Computed values

Compound, Symmetry, Method, "Unsigned on-site spin magnetic moment (Pu, w/ SOC) [μ_B]", Total spin magnetic moment with spin-orbit coupling [μB per formula unit]
PuHI, P4/nmm, r2SCAN+rVV10, 4.63, 5.88